First-principles data

Q: What does RPBE//r2SCAN+rVV10 give for the etch step (*N)2SiF2 + HF(g) + NH3(g) → (*N)SiF3 + *NH + NH3(g) (HF breaking the Si-N back bond, with NH3 as the proton's relay; once the site has reacted with 1 HF) on β-Si3N4(10-10) with 4.5 NH2 and 4.5 NH per nm² (1.32 nm² cell) (remark: not checked against measurements; a proton is already shared or passed in the adsorbed state)?
A: The joint adsorption energy of both molecules prior to reaction, with negative values for bound states is -0.68 eV.

Q: What does ωB97M-V//r2SCAN+rVV10 give for the etch step (*O)Si(CH3)3 + HF(g) + NH3(g) → (*O)SiF(CH3)2 + CH4(g) + NH3(g) (HF replacing CH3, with NH3 as the proton's relay) on methyl-capped low-cristobalite SiO2(101) with 2.4 trimethylsiloxyl groups and 2.4 OH per nm² (1.63 nm² cell) (remark: not checked against measurements; a proton is already shared or passed in the adsorbed state)?
A: The joint adsorption energy of both molecules prior to reaction, with negative values for bound states is -1.35 eV.